Calculated properties

[DFT-PBE] HfZrGe2S8 in P2: orientationally averaged effective hole mass (harmonic average) = 1.858 mₑ
[optB88-vdW] MgO (magnesium oxide) in P4/mmm: orientationally averaged effective hole mass (harmonic average) = 3.084 mₑ